Computed values

Compound, Symmetry, System, Method, Remark, Result
decomposition of surface-bound RuOF to surface-bound RuO and F on Ru(0001) with 5.9 coadsorbed I atoms per nm², -, surface cell area 1.02 nm², rev-vdW-DF2, this method puts whole depositions too far uphill, "reaction energy E_rxn, non-interacting separate adsorbates -0.33 eV"
elementary step IrCl(CO)* → IrCl* + CO* on Si-terminated IrSi(011) (b < a < c setting), -, -, optB88-vdW//rev-vdW-DF2, the same calculation in rev-vdW-DF2 missed its lab check, reaction barrier measured from the adsorbed reactant 1.07 eV
gas-phase dissociation TaCl4(NEtMe) → TaCl4 + NEtMe, -, -, ωB97M-V//ωB97X-D3(BJ), not checked against measurements, dissociation energy at 0 K 3.17 eV
"surface reaction SiHCl₃_ads → SiHCl₂_ads + Cl_ads on NiSi(111), Ni/Si termination", -, -, rev-vdW-DF2, not checked against measurements, "reaction energy E_rxn, non-interacting separate adsorbates -1.39 eV"
isolated neutral Na–Mg atom pair, -, lowest electronic state identified, scalar-relativistic r2SCAN, -, HOMO level at 0.35 Å separation -6.70 eV; HOMO level at 0.4 Å separation -6.13 eV; HOMO level at 0.45 Å separation -5.64 eV; HOMO level at 0.5 Å separation -5.25 eV; HOMO level at 0.6 Å separation -4.94 eV; HOMO level at 0.7 Å separation -3.82 eV
amorphous In-Ga-Zn oxide (In:Ga:Zn = 1:1:2), -, "O atom (bonded to 2 In, 1 Ga and 1 Zn; to 2 In and 1 Ga without the defect; 3.85 Å from the defect) at interstitial H (charge +1; as a hydroxyl; nearest metals Zn at 2.3 Å, Ga at 2.4 Å, Ga at 2.7 Å, Zn at 2.9 Å and Zn at 3.1 Å)", LAK on r2SCAN geometries, such values missed their lab check; a learned potential made the glass; includes a lasting rearrangement of the glass, ¹⁷O C_Q 2.32 MHz
amorphous Al2O3 with 7.2 OH per nm², -, "reaction O-H* + Mo(PhEt)2 → O-Mo(PhEt)(PhEt·H)* (Mo(PhEt)2 = bis(ethylbenzene)molybdenum) at a full inhibitor layer of aniline (bound by aniline + OH* → C6H6N* + H2O; 4.5 per nm²), 1.11 nm² cell, gas at 10 Pa", transition-state theory on HSE06-D3(BJ)//r2SCAN+rVV10, "not checked against measurements; a structure isn't fully relaxed; a surface atom is drawn up, over an unknown barrier; crowded by its periodic images; from a constrained structure, not a true saddle; one patch of a glass that a learned potential made; the slab has a lower form; with estimated vibrations", log10 of the rate constant from the adsorbed state in s⁻¹ at 250 °C -81.7
gas-phase reaction TeH(NiPr2) → TeH2 + iPrN=CMe2, -, -, ωB97M(2)//PBE0-D3(BJ), not checked against measurements, ΔH_rxn at 298 K 14.3 kJ mol⁻¹
gas-phase dissociation RhMeF2 → RhF2 + CH3, -, -, ωB97M-V//ωB97X-D3(BJ), not checked against measurements, dissociation energy at 0 K 1.73 eV
clean (110) surface of tungsten, -, "(cyclopentadienyl)tris(dimethylamido)hafnium adsorbed on a full inhibitor layer of trimethoxy(phenyl)silane (bound by SiPh(OMe)3 → SiC9H13O3* + ½ H2; 1.3 per nm²), 1.48 nm² supercell", r2SCAN+rVV10, not checked against measurements, molecular ΔE_ads (negative for binding) -1.18 eV
hydrolytic Si–O cleavage facilitated by aqueous ethylenediamine in a Si(OH)F₂-OSiH₃ cluster representing SiO₂, -, "3 additional explicit water molecules, 1 M etchant, associative mechanism", PBE0-D3(BJ)/SMD//B3LYP-D4, this method missed its lab check; the change with temperature is unreliable, per-bond log10 TST rate (rate in s⁻¹) for 1 M etchant at T = 80 °C 6.7
the reaction CCHCHCHC* → CHCHCHC* + C* on Rh(111) precovered with 4.0 N per nm², -, 1.01 nm² cell, harmonic transition-state theory on rev-vdW-DF2, this method missed its lab check on clean surfaces' barriers, log10 k_fwd (s⁻¹) at 200 °C -5.7; log10 k_fwd (s⁻¹) at 300 °C -2.5; log10 k_fwd (s⁻¹) at 400 °C -0.3
amorphous In-Ga-Zn oxide (In:Ga:Zn = 2:1:1), -, "In atom (bonded to 4 O at 2.06 to 2.24 Å), defect-free, quenched sample 2", r2SCAN with semicore states, "such values missed their lab check, which had only other elements; a learned potential made the glass", C_Q(¹¹⁵In) 337 MHz
clean Si(001)-(2×1) with rebonded SB steps, -, "reaction AsH2C(CH3)3(g) → AsHC(CH3)3* + H* (dissociative adsorption) at the two atoms of the upper terrace's last dimer (bare Si and bare Si), 4.73 nm² surface cell", RPBE//r2SCAN+rVV10, "r2SCAN+rVV10 missed its lab check on barriers; a bare dimer is flat rather than buckled in some state; the steps were kept buckled, though a level form with spins is lower in some methods", TS energy vs. separated reactants -0.09 eV
H-loss channel forming SnH(NH₂)₂⁻ in DEA to gaseous SnH₂(NH₂)₂, -, -, B2GP-PLYP-D3(BJ)//ωB97X-D3(BJ), not checked against measurements, 0 K thermochemical threshold energy 1.11 eV
(0001) face of beta-Si₃N₄ carrying 6.0 OH and 6.0 NH groups per square nanometer, -, "etch step (*N)2(*NH)Si(OH) + HF(g) → (*N)2SiF(OH)···*NH2 (HF adding across the Si-N back bond (to *NH)), 1.50 nm² surface cell", r2SCAN+rVV10, "the surface is metastable, as it has a lower form", vibrational zero-point correction to ΔE‡ with respect to the pre-reaction adsorption complex 0.04 eV; ZPE(TS) − ZPE(separated reactants) 0.12 eV; ZPE(adsorbed reactant state) − ZPE(separated reactants) 0.08 eV; ZPE correction to the reaction energy (separated reactants → product) 0.16 eV
AlH₃ adsorbate on the Al/Ni-terminated NiAl(110) facet, -, -, detailed balance with unit sticking on r2SCAN+rVV10//rev-vdW-DF2, the same calculation in rev-vdW-DF2 missed its lab check on binding energies, log₁₀ of the desorption rate coefficient in s⁻¹ at 200 °C -9.5; log₁₀ of the desorption rate coefficient in s⁻¹ at 300 °C -5.0; log₁₀ of the desorption rate coefficient in s⁻¹ at 400 °C -1.9
"180° polarization domain wall on the (110) plane of orthorhombic ZrO₂ (space group No. 29, Pca2_1)", -, with the tetragonal pattern reversed and the polar layers in register, HSE06 on r2SCAN+rVV10 geometries, not checked against measurements, "computed electronic band gap (of a single domain, on the supercell's k-mesh) 5.57 eV; computed electronic band gap (with the walls, on the supercell's k-mesh) 5.55 eV; valence band maximum relative to that of a single domain -0.03 eV; ΔEc relative to a single domain -0.04 eV"
layered hexagonal (held flat) GaN with compensating vacancies on 2.08% of the cation sites and compensating vacancies on 2.08% of the N sites, -, fully relaxed Ga₄₇N₄₇ supercell, PBEsol, not checked against measurements, energy relative to the wurtzite-type (B4) structure 398.7 meV per formula unit
pristine copper (111) substrate, -, "intact adsorbed H2O, surface coverage 1.14 nm⁻²", r2SCAN on r2SCAN+rVV10 geometries, -, Φ_(surface+adsorbate) 4.31 eV
first intermediate in the aqueous cleavage of the Si-O bond of Si(CH3)(OH)2-OSiH3 (a cluster model of a low-k organosilicate) by HF with H3PO4, -, "3 further explicit waters, etchant at 1 mol/L, its parts already together, associative path; at this point: adduct", B3LYP-D4/C-PCM, -, Si-O bond distance (bond to the leaving group) 1.792 angstrom; new-bond length d(Si–F) 1.803 angstrom; angle between the newly bound group and the leaving group at the reaction center 173 degrees
"cubic SiC (3C, F-43m) with 3.12% of the carbon atoms replaced by antimony (1.5×10²¹ cm⁻³)", -, "periodic charge-neutral doping, pristine r2SCAN lattice constants, SOC not included", TASK on r2SCAN geometries, not checked against measurements, "rms electron–defect scattering matrix element of the dopant multiplied by supercell volume Ω, for q = 1.44 Å⁻¹ at 0.00 eV from the conduction band edge 150 eV Å³"
clean RuAl(110), -, "surface Ru atom (bonded to H, 6 Al and 4 Ru; 0.1 Å above the adsorbate-free surface's top heavy atom) beside reacted SiH2(NMe2)2 (split into C4H12N2Si (on Al and Ru) and 2 × H (on Ru)), surface coverage 1.00 nm⁻²", r2SCAN on r2SCAN+rVV10 geometries, other products may be lower, "atoms-in-molecules (AIM) charge on Ru in the ground state -1.63 e; QTAIM charge of Ru in the presence of the core hole, including the hole's charge -1.49 e"
isolated neutral Cr–Rh atom pair, -, "lowest electronic state found, head-on collision, vs. center-of-mass energy", scalar-relativistic CCSD(T), "not checked against measurements; less sure, as one determinant describes the pair poorly", distance of closest approach at 1 eV 1.643 angstrom; distance of closest approach at 3 eV 1.561 angstrom
the reaction Mo(CH3C(CH2)(CH3)N)((CH3)3CN)(N(CH3)2)2* → Mo((CH3)3CN)(N(CH3)2)2* + CH3C(CH2)(CH3)N* on Mo(110), -, -, rev-vdW-DF2, "this method missed its lab check; only an estimate, as no saddle converged", reaction barrier measured from the adsorbed reactant 0.92 eV
gas-phase dissociative ionization e⁻ + Sn(iPr)(NMe2)2 → Sn(iPr)(NMe2)⁺ + NMe2 + 2 e⁻, -, -, PBE0-D3(BJ)//ωB97X-D3(BJ), not checked against measurements, 0 K thermochemical threshold energy 8.17 eV
amorphous InGaZnO₄ with a low mass density of 5.24 g cm⁻³, -, "O atom (bonded to 1 In and 2 Ga at 1.86 to 2.23 Å), defect-free, melt-quenched sample 3", HSE06 on r2SCAN geometries, such values missed their lab check; a learned potential made the glass, ¹⁷O C_Q 5.96 MHz
isolated neutral Cs–Tl atom pair, -, "zero of energy at infinitely separated atoms, lowest electronic state obtained", scalar-relativistic ωB97M-V, not checked against measurements, interaction energy at a separation of 0.4 Å 9327.0 eV; interaction energy at a separation of 0.45 Å 6555.1 eV; interaction energy at a separation of 0.5 Å 4768.0 eV; interaction energy at a separation of 0.6 Å 2672.3 eV; interaction energy at a separation of 0.7 Å 1557.7 eV; interaction energy at a separation of 0.8 Å 956.8 eV
Re3Ge7, Cmcm, "r2SCAN structure, axes a < b < c", HSE06, -, "resistivity–mean free path product for transport along a, constant-λ approximation 35.8 ×10⁻¹⁶ Ω m²; ρ₀λ product along b (constant mean free path approximation) 228 ×10⁻¹⁶ Ω m²; ρλ along the c axis at constant λ 322 ×10⁻¹⁶ Ω m²; ρ0λ from the directionally averaged conductivity in the constant-mean-free-path approximation 84.7 ×10⁻¹⁶ Ω m²"
aqueous cleavage of the Hf-O bond of Hf(OH)3-OZr(OH)3 (a cluster model of doped or mixed HfO2) by HF with H3O⁺, -, "pathway with the new ligand coordinating to the metal first, 3 additional explicit waters, preformed etchant complex at 1 mol/L", ωB97M-V/SMD//B3LYP-D4, "this method missed its lab check; includes the metal's uptake of water; the metal may hold too few waters; forms with a further bridge, which can be much lower, were left out", ΔG of the product complex vs. separated reactants (25 °C) -179.4 kJ mol⁻¹
butanal adsorbed on α-cristobalite SiO2(101) with 2.4 OSiMe3 and 2.4 OH per nm², -, "intact molecule, surface coverage 0.61 nm^-2", r2SCAN+rVV10, "not checked against measurements; distant slab atoms move, so it may depend on the cell's size; one of several forms of this termination; at best metastable, as a reacted form is lower in r2SCAN+rVV10", "E_slab+ads − E_slab − E_ads,free -0.74 eV"
F₂ adsorbed on the clean Pt(111) surface, -, "coverage 0.94 per nm², reacted: split into 2 × F (on Pt), 1 F-F bond opened", rev-vdW-DF2, -, "shortest interfacial F-Pt bond, adsorbate F to substrate Pt 1.96 angstrom"